Si, substitutional Cd dopant, charge +1, spin 3/2, about Td symmetry, nucleus: Si with 4 Si at 2.33 to 2.36 Å, 3.89 Å from the atom with the most spin, mean of 12 alike
functional: DD-PBE0 on HSE06 geometries
integrated spin magnetization in the atom's Voronoi volume: 0.034 electrons